Computed values

| Compound | Symmetry | Case | Theory | Remark | Result |
|---|---|---|---|---|---|
| monoclinic gallium oxide | - | Os_Ga center, charge +1, spin 1, on the Ga site with 6 O at a mean 2.00 Å, about Cs symmetry, nucleus: Ga with 6 O at 1.91 to 2.16 Å, 3.14 Å from the atom with the most spin, mean of 2 alike | HSE06 | - | e²qQ/h for ⁶⁹Ga 12.5 MHz; EFG asymmetry (V_xx − V_yy)/V_zz 0.55; Voronoi spin population of the atom 0.007 electrons; local s-channel spin population (PAW-sphere projection) 0.004 electrons; atomic p spin population ρ_p (PAW sphere) 0.003 electrons |
| amorphous In2O3 | - | O atom (bonded to 4 In; 3.51 Å from the defect) at interstitial H (charge -1; as a hydroxyl; nearest metals In at 2.3 Å, In at 2.6 Å, In at 2.7 Å, In at 2.9 Å and In at 3.0 Å) | HSE06 on r²SCAN geometries | such values missed their lab check; a learned potential made the glass; metals trap two of the electrons, and in HSE06 such forms are almost never as stable as charge +1; includes a lasting rearrangement of the glass; the sign means little, as η is near 1 | ¹⁷O quadrupole coupling constant (C_Q) 1.44 MHz |
| boron nitride | F-43m | N_B center, total spin moment of 1 μB in the -1 charge state and 0 μB in the -2 charge state, with a metastable structure in the -1 charge state | HSE06 | - | total mass-weighted distortion ΔQ (-1/-2) 0.96 amu^½ Å; largest single-atom relaxation between charge states -1 and -2 0.16 Å |
| gaseous SnF4(py) | - | name: tetrafluoro(pyridine)tin | G0W0@ωB97X-D3(BJ)//ωB97X-D3(BJ) | not checked against measurements | binding energy of occupied level 14, counted from the highest, with levels of like energy grouped 17.5 eV; binding energy of occupied level 15, counted from the highest, with levels of like energy grouped 17.7 eV; binding energy of occupied level 16, counted from the highest, with levels of like energy grouped 18.2 eV; binding energy of occupied level 17, counted from the highest, with levels of like energy grouped 19.5 eV; binding energy of occupied level 18, counted from the highest, with levels of like energy grouped 22.1 eV; binding energy of occupied level 19, counted from the highest, with levels of like energy grouped 25.7 eV |
| Si(100)-(2×1), with one H on each dimer atom | - | band of the bend of CH bonded to two C (the 5th highest in wavenumber of 9 such; 2 modes per cell) at the reacting site after the step Si-H* + SiPh(OMe)3 → Si-SiPh(OMe)2* + MeOH, 1.2 nm² cell | PBEsol | not checked against measurements; the product may have lower forms | integrated IR absorption intensity per cell, polarised along the surface normal 0.0 km/mol |
| 2H-aluminum nitride | - | nearest-neighbor H_i–O_N pair, total spin moment of 0 μB in the +2 charge state and 1 μB in the +1 charge state, with a metastable structure in the +2 charge state | r2SCAN | one charge is never the lowest (negative U); the pair isn't bound at some charges; the carrier changes its orbital on the way; one vibration describes it poorly; such barriers missed their lab check, and real ones can be far lower | classical activation energy for hole capture at charge +1, from the CC diagram 0.12 eV |
| the reaction Al(CH3CH(CH2)CH3)2(Me-amd)* → Al(CH3CH(CH2)CH3)(Me-amd)* + CH3CH(CH2)CH3* on Al-terminated Ni2Al3(10-11) | - | Me-amd: N,N'-dimethylacetamidinate | optB88-vdW//rev-vdW-DF2 | this method puts whole depositions too far uphill | reaction energy with each species adsorbed separately -0.96 eV |
| N on O's site near the interface of amorphous HfO2 on amorphous In2O3 | - | 0.6 Å into the amorphous In2O3 from interface 1 | r2SCAN | one site in one model; one charge is only metastable; the glass itself may hold the carrier; the same calculation in HSE06 missed its lab check | thermodynamic transition level ε(0/-1) relative to the valence band maximum of amorphous In2O3 1.54 eV |
| dizirconium silicide | I4/mcm | rearranged defect that started as C on the Zr site | LAK + defect scattering theory | not checked against measurements; a host atom left its site as it relaxed | direction-averaged residual resistivity per atomic percent in the dilute limit 65.1 μΩ cm per at.% |
| addition reaction Nb((CH3)3CN)(N(CH3)2)3(g) + N2H4(g) → Nb((CH3)3CNH)(N(CH3)2)3(NH2NH)(g) | - | - | transition-state theory with Eckart tunneling on r²SCAN-D4//ωB97X-D3(BJ) | not checked against measurements; may be far slower at low pressure | log10(k_∞/cm³ molecule⁻¹ s⁻¹) at 100 °C -22.0; log10(k_∞/cm³ molecule⁻¹ s⁻¹) at 200 °C -20.6; log10(k_∞/cm³ molecule⁻¹ s⁻¹) at 300 °C -19.6; log10(k_∞/cm³ molecule⁻¹ s⁻¹) at 400 °C -18.8 |
| (CH3)2NNH2 adsorbed on C2H5-precovered Ru(0001) with 4.9 C2H5 per nm² | - | simulation cell of 1.02 nm² in the surface plane | optB88-vdW//rev-vdW-DF2 | the same calculation in rev-vdW-DF2 missed its lab check on clean surfaces; the layer has a lower arrangement that the search missed; the search may have missed a lower arrangement of the layer | energy of adsorption (negative = exothermic) -1.00 eV; coverage-induced change in adsorption energy from the clean surface (positive if weaker) 0.80 eV |
| otherwise H-covered 4H-SiC(000-1) with bilayer steps | - | reaction SiF4(g) → SiF3* + F* (dissociative adsorption; SiF3 goes to the Si atom and F to the C atom) at an atom of a step's edge and the lower terrace's nearest (bare Si and bare C), 2.62 nm² cell | HSE06-D3(BJ)//r²SCAN+rVV10 | r2SCAN+rVV10 missed its lab check on barriers; a barrierless path may exist; a lower path may exist | ΔE‡ (from the adsorbed state) 1.11 eV; ΔE‡ measured from the infinitely separated reactants 0.74 eV; reverse barrier 1.59 eV; ΔE‡_overall, largest rise from any state to a subsequent one 1.11 eV |
| SiO2/Si0.5Ge0.5(001) strained to Si | - | Si dangling bond (backed by two Si and one Ge, a centre of the Pb family) near the interface, 0.9 Å into the Si0.5Ge0.5 from interface 1, total charge 0, reaction: Si• + HCl → Si-Cl + H | HISS + transition-state theory with a kT/h prefactor | one path at one site in one model; a route with other bond changes is lower; the released atom ends up bonded, not free; not checked against measurements | log10 k_f (k_f in s⁻¹, ZPE-corrected) at 125 °C 5.3; log10 k_f (k_f in s⁻¹, ZPE-corrected) at 400 °C 8.7 |
| SiH2I adsorbed on a silicon-terminated Mo3Si(110) slab precovered with 17.0 oxygen atoms per nm² | - | simulation cell of 1.35 nm² in the surface plane | rev-vdW-DF2 | the surface itself rearranges; the layer rearranges into a lower form than its reference; the layer has a lower arrangement that the search missed; the search may have missed a lower arrangement of the layer; may include a further rebuilding of the surface | q_ads (Bader) 0.24 e; work function shift upon adsorption -0.23 eV; harmonic ν_max of the adsorbate 2172 1/cm |
| HfCl4* + SiCl3* → HfCl3* + SiCl4* on the Si-terminated HfSi(210) surface, Miller indices referred to axes b < c < a | - | - | rev-vdW-DF2 | this method puts whole depositions too far uphill | reaction energy with each species adsorbed separately 2.32 eV |
| reaction Ti(C6H6)2* → Ti(cyclo[CCHCHCHCHCH])(C6H6)* + H* on Si-terminated C54-TiSi2(111) precovered with 8.8 Cl per nm² | - | simulation cell of 1.82 nm² in the surface plane | harmonic transition-state theory on rev-vdW-DF2 | this method missed its lab check on clean surfaces' barriers; the layer has a lower arrangement that the search missed; the barrier may be far too high, as the path may not begin at the reactant's lowest pose; the surface itself rearranges; the layer rearranges into a higher form than its reference, and a lower one may exist; may include a further rebuilding of the surface; any barrier to entering the layer is left out; only an estimate, as no saddle converged; may be too fast, as any rise to the separated fragments isn't counted | log10 of the reactive uptake coefficient at 300 °C, excluding site blocking by the layer -2.1 |
| reaction IrCl3* → IrCl2* + Cl* on Si-terminated IrSi(011) (axes b < a < c) precovered with 3.8 N(CH3)2 per nm² | - | simulation cell of 1.57 nm² in the surface plane | harmonic transition-state theory on RPBE//rev-vdW-DF2 | the saddle has no imaginary mode on a rigid slab; the layer rearranges into a higher form than its reference, and a lower one may exist; an earlier saddle may be higher; may be too fast, as any rise to the separated fragments isn't counted | log10 of the reactive uptake coefficient at 300 °C, excluding site blocking by the layer 0.0 |
| Nb on W's site beside Cl on S's site in free-standing monolayer 2H-WS2 | - | - | r²SCAN+rVV10 + SOC | such values missed their lab check | charge-state transition level (1−/0) referenced to the VBM 2.01 eV; charge-state transition level (1−/0) under the CBM -0.30 eV; defect level ε(0/-1) with respect to the vacuum level -3.71 eV |
| bare TiN(100) | - | C atom (in C3H8N; bonded to 3 H and C) of the adsorbed product of the step Zr(NEtMe)4 → Zr(NEtMe)3* + NEtMe*, coverage 0.86 per nm² | r²SCAN ΔSCF on r²SCAN+rVV10 geometries | its lab check passed, but had no case like this; the product may have lower forms; the hole is probably overscreened in this small cell | C 1s core-level binding energy relative to E_F (calibrated against one experimental peak) 285.90 eV |
| the reaction Al(N(CH3)2)2(EtCp)* → Al(N(CH3)2)2* + (EtCp)* on Al-terminated NiAl(100) | - | - | harmonic transition-state theory on optB88-vdW//rev-vdW-DF2 | the same calculation in rev-vdW-DF2 missed its lab check on barriers; the barrier may be far too high, as the path may not begin at the reactant's lowest pose; an earlier saddle may be higher; no saddle was found on the path | log10 of the reverse reaction rate per site in s⁻¹ at unit coverages and 300 °C 5.6; common logarithm of the reaction probability per molecule striking the surface from the gas at 300 °C 0.0 |
| Co(0001) with no preadsorbed species | - | band of the symmetric Co-F stretch of F bonded to two Co and Mo (mixed with the Mo-F stretch of F bonded to two Co and Mo; 2 modes per cell) at the reacting site after the step MoF6 → MoF5* + F*, lateral cell size 0.8 nm² | r²SCAN+rVV10 | not checked against measurements; the product may have lower forms | integrated IR absorption intensity per cell, polarised along the surface normal 4.2 km/mol |
| monoclinic hafnium oxide | - | nearest-neighbor Y_Hf–C_O pair, charge 0, spin 1/2, on the O site with 3 Hf at a mean 2.08 Å, about C1 symmetry, nucleus: O with 3 Hf at 2.04 to 2.13 Å, 2.71 Å from the atom with the most spin | r²SCAN on HSE06 geometries | in a test radical the isotropic part was over 25% off the all-electron value | ¹⁷O isotropic hyperfine coupling constant -11.8 MHz; anisotropic ¹⁷O hyperfine coupling constant b (A∥ = a + 2b) -4.63 MHz |
| alpha-Al2O3 | R-3c | Se on O's site, charge +4, Se relaxed off the site, like an interstitial beside a vacancy, no free-carrier scattering, 1e20 defects/cm³, averaged over directions | PBEsol (partly with r²SCAN force constants) + T-matrix and Boltzmann transport | the same calculation in r2SCAN missed its lab check on dopants that give free carriers | lattice thermal conductivity at room temperature with defect scattering from the mass difference only 30.1 W m⁻¹ K⁻¹ |
| gold | Fm-3m | hydrogen interstitial at an edge dislocation with Burgers vector b = 1/2⟨110⟩, slip vector 1/2⟨110⟩ on (111), line sense along ⟨112⟩, one defect per 10.0 Å of dislocation length | RPBE on PBEsol geometries | the same calculation in r2SCAN missed its lab check in other metals | defect–dislocation binding energy, positive for attraction 0.14 eV |
| the reaction SiBr2I2* → SiBr2I* + I* on Si-terminated ZrSi2(021) (axes c < a < b) | - | - | harmonic transition-state theory on optB88-vdW//rev-vdW-DF2 | the same calculation in rev-vdW-DF2 missed its lab check on barriers | log10 of the forward rate coefficient in s⁻¹ at 200 °C 12.4; log10 of the forward rate coefficient in s⁻¹ at 300 °C 12.4; log10 of the forward rate coefficient in s⁻¹ at 400 °C 12.4; log10 of the reverse reaction rate per site in s⁻¹ at unit coverages and 300 °C -2.1; common logarithm of the reaction probability per molecule striking the surface from the gas at 300 °C 0.0 |
| gaseous As(iPr)3 | - | name: triisopropylarsine | r²SCAN-D4//ωB97X-D3(BJ) | this method's mean absolute error is over its lab check's limit | first vertical ionization energy 7.80 eV |
| nickel disilicide | Fm-3m | F randomly substituted for Si, 9% of Si sites, equivalent to 5.8 per 100 total lattice sites | PBEsol | many defects may have changed form on relaxing; not fully relaxed | minimum F–F nearest-neighbor distance 2.26 Å; shortest F–Ni distance 1.91 Å; shortest F–Si distance 1.65 Å; minimum Ni–Ni nearest-neighbor distance 3.35 Å; shortest Ni–Si distance 2.12 Å; minimum Si–Si nearest-neighbor distance 2.47 Å |
| periodic bulk crystal of LaCl3 | P63/m | etch reaction LaCl3(s) + SMe2(g) → LaCl3(SMe2)(g) | HSE06-D3(BJ)//r²SCAN+rVV10 | only r2SCAN+rVV10 has a lab check's verdict | overall reaction energy per removed atom 2.53 eV |
| a single Ag adatom at an A step (with a square microfacet) of Zr(0001) | - | - | transition-state theory on PBEsol | the same calculation in r2SCAN+rVV10 missed its lab check on barriers | interlayer mass-transport rate per path, hopping mechanism, downward, at 25 °C 520 s⁻¹; interlayer mass-transport rate per path, hopping mechanism, downward, at 100 °C 41000 s⁻¹; interlayer mass-transport rate per path, hopping mechanism, downward, at 250 °C 5.9e+06 s⁻¹; interlayer mass-transport rate per path, hopping mechanism, downward, at 400 °C 9.3e+07 s⁻¹ |
| amorphous InGaZnO4 with a surface OH density of 6.9 nm⁻² | - | gain peak (mostly the O-H stretch of OH bonded to two Ga) in the infrared difference spectrum (after less before, reacting groups only, field normal to the surface, 20 cm-1 line width) of the step O-GaMe2* + H2O → O-GaMe(OH)* + CH4 (earlier: GaMe3 binds at O-H and loses Me as CH4), lateral cell size 1.2 nm² | r²SCAN+rVV10 | not checked against measurements; one small patch, and a learned potential made the glass; the product may have lower forms | IR intensity increase ΔI per cell, as one line of the same peak height 6.9 km/mol |
| Zn0.67Mg0.33O:S (wurtzite, 4.17% of anion sites substituted) | - | zero stress, one Zn32Mg16O46S2 special quasirandom structure (SQS) | r²SCAN+rVV10 | - | internal parameter u averaged over the cell 0.3832 |
| tungsten trioxide | P2_1/c | Sc_W center | r2SCAN | - | number of unpaired electrons (q = +2) 1; number of unpaired electrons (q = +1) 0.0; number of unpaired electrons (q = 0) 1; number of unpaired electrons (q = -1) 0.0; number of unpaired electrons (q = -3) 0.0 |